{"formula": "Ir3Pt", "sg": "P-6m2", "xc": "GGA-PBEsol", "volume per atom [A^3/atom]": 14.4}